DFT results

compound  symmetry  functional  calculated energy gap [eV]
intermetallic LuCuSn  P6₃/mmc, hexagonal  HSE12s+SOC  0.0